Computed values

low-density a-InGaZnO4 (ρ = 5.53 g/cm³), Zn atom (neighbours O at 1.99, 2.00, 2.09, 2.11 and 2.11 Å; nearest metal Zn at 3.01 Å; 6.3 Å from the defect) at an O vacancy (charge +1; the missing O was bonded to 3 In and 1 Ga; nearest metals Ga at 2.2 Å, In at 2.3 Å, In at 2.4 Å, In at 2.8 Å and In at 3.0 Å) by r2SCAN (remark: a learned potential made the glass; this form is never the stable one in HSE06) -> net s spin on the atom (in its PAW sphere) 0.002 electrons, net p spin on the atom (in its PAW sphere) 0.003 electrons, net d spin on the atom (in its PAW sphere) 0.010 electrons